Simulation summary

formula & case & method & remark & result \\
\hline
gaseous Si(NMe2)2(NEtMe) & name: bis(dimethylamido)(ethylmethylamido)silicon & ωB97M-V//ωB97X-D3(BJ) & - & contribution of silicon 3p atomic orbitals to the molecular orbital holding the excess electron in the relaxed anion 45 %; contribution of silicon 3s atomic orbitals to the molecular orbital holding the excess electron in the relaxed anion 21 %; contribution of nitrogen 2p atomic orbitals to the molecular orbital holding the excess electron in the relaxed anion 20 %; contribution of hydrogen 1s atomic orbitals to the molecular orbital holding the excess electron in the relaxed anion 5 %; contribution of carbon 2p atomic orbitals to the molecular orbital holding the excess electron in the relaxed anion 4 %; RMS radius of the excess-electron orbital in the relaxed anion 2.0 angstrom \\
gaseous SiH2(SH) & name: dihydrido(sulfanyl)silicon & ωB97M-V//ωB97X-D3(BJ) & - & contribution of silicon 3p atomic orbitals to the molecular orbital holding the excess electron in the relaxed anion 63 %; contribution of silicon 3s atomic orbitals to the molecular orbital holding the excess electron in the relaxed anion 20 %; contribution of sulfur 3p atomic orbitals to the molecular orbital holding the excess electron in the relaxed anion 8 %; contribution of hydrogen 1s atomic orbitals to the molecular orbital holding the excess electron in the relaxed anion 6 %; RMS radius of the excess-electron orbital in the relaxed anion 1.9 angstrom \\
gaseous SiHMe(OEt) & name: ethoxohydrido(methyl)silicon & ωB97M-V//ωB97X-D3(BJ) & - & contribution of silicon 3p atomic orbitals to the molecular orbital holding the excess electron in the relaxed anion 62 %; contribution of silicon 3s atomic orbitals to the molecular orbital holding the excess electron in the relaxed anion 21 %; contribution of hydrogen 1s atomic orbitals to the molecular orbital holding the excess electron in the relaxed anion 7 %; contribution of carbon 2p atomic orbitals to the molecular orbital holding the excess electron in the relaxed anion 6 %; RMS radius of the excess-electron orbital in the relaxed anion 1.8 angstrom \\
gaseous SiHFCl & name: chlorofluorosilyl radical & ωB97M-V//ωB97X-D3(BJ) & - & contribution of silicon 3p atomic orbitals to the molecular orbital holding the excess electron in the relaxed anion 45 %; contribution of silicon 3s atomic orbitals to the molecular orbital holding the excess electron in the relaxed anion 25 %; contribution of chlorine 3p atomic orbitals to the molecular orbital holding the excess electron in the relaxed anion 11 %; contribution of hydrogen 1s atomic orbitals to the molecular orbital holding the excess electron in the relaxed anion 10 %; contribution of fluorine 2p atomic orbitals to the molecular orbital holding the excess electron in the relaxed anion 6 %; RMS radius of the excess-electron orbital in the relaxed anion 1.8 angstrom \\
gaseous Si(CF3)3 & name: tris(trifluoromethyl)silicon & ωB97M-V//ωB97X-D3(BJ) & - & contribution of silicon 3p atomic orbitals to the molecular orbital holding the excess electron in the relaxed anion 57 %; contribution of silicon 3s atomic orbitals to the molecular orbital holding the excess electron in the relaxed anion 24 %; contribution of fluorine 2p atomic orbitals to the molecular orbital holding the excess electron in the relaxed anion 8 %; contribution of carbon 2p atomic orbitals to the molecular orbital holding the excess electron in the relaxed anion 5 %; RMS radius of the excess-electron orbital in the relaxed anion 1.7 angstrom \\
gaseous Si(OH)(OMe)2 & name: hydroxodimethoxosilicon & ωB97M-V//ωB97X-D3(BJ) & - & contribution of silicon 3p atomic orbitals to the molecular orbital holding the excess electron in the relaxed anion 40 %; contribution of silicon 3s atomic orbitals to the molecular orbital holding the excess electron in the relaxed anion 32 %; contribution of oxygen 2p atomic orbitals to the molecular orbital holding the excess electron in the relaxed anion 15 %; contribution of hydrogen 1s atomic orbitals to the molecular orbital holding the excess electron in the relaxed anion 4 %; RMS radius of the excess-electron orbital in the relaxed anion 1.7 angstrom \\
gaseous Te(SiH3)2 & name: bis(silyl)tellurium & ωB97M-V//ωB97X-D3(BJ) & - & contribution of silicon 3p atomic orbitals to the molecular orbital holding the excess electron in the relaxed anion 39 %; contribution of tellurium 5p atomic orbitals to the molecular orbital holding the excess electron in the relaxed anion 37 %; contribution of silicon 3s atomic orbitals to the molecular orbital holding the excess electron in the relaxed anion 14 %; contribution of hydrogen 1s atomic orbitals to the molecular orbital holding the excess electron in the relaxed anion 7 %; RMS radius of the excess-electron orbital in the relaxed anion 2.5 angstrom \\
gaseous Si(NHMe) & name: (methylamido)silicon & ωB97M-V//ωB97X-D3(BJ) & a ground state's spin is unsure; the ion is at best metastable & contribution of silicon 3p atomic orbitals to the molecular orbital holding the excess electron in the relaxed anion 84 %; contribution of nitrogen 2p atomic orbitals to the molecular orbital holding the excess electron in the relaxed anion 9 %; excess-electron orbital weight outside the occupied free-atom shells (relaxed anion) 6 %; RMS radius of the excess-electron orbital in the relaxed anion 2.4 angstrom \\